Q: What does PBEsol (partly with r2SCAN force constants) + T-matrix and Boltzmann transport give for N on O's site in rutile GeO2 [P42/mnm] (charge -1, no free-carrier scattering, 1e20 defects/cm³, averaged over directions) (remark: the same calculation in r2SCAN missed its lab check on dopants that give free carriers; the defect's scattering is probably a little low)?
A: The lattice thermal conductivity at 300 K (free paths limited by boundaries to 20 nm) is 13.4 W/(m K), the lattice thermal conductivity at 300 K (free paths limited by boundaries to 100 nm) is 24.0 W/(m K) and the lattice thermal conductivity at 300 K (free paths limited by boundaries to 1000 nm) is 35.9 W/(m K).

Q: What does HSE06 (partly with r2SCAN force constants) + T-matrix and Boltzmann transport give for Mg on Al's site in wurtzite AlN [P63mc] (charge -1, no free-carrier scattering, averaged over directions) (remark: the same calculation in r2SCAN missed its lab check on dopants that give free carriers; the defect's scattering is probably a little low)?
A: The lattice thermal conductivity at 300 K (1e17 defects/cm³) is 340 W/(m K), the lattice thermal conductivity at 300 K (1e18 defects/cm³) is 339 W/(m K), the lattice thermal conductivity at 300 K (1e19 defects/cm³) is 331 W/(m K), the lattice thermal conductivity at 300 K (1e20 defects/cm³) is 275 W/(m K) and the lattice thermal conductivity at 300 K (1e21 defects/cm³) is 147 W/(m K).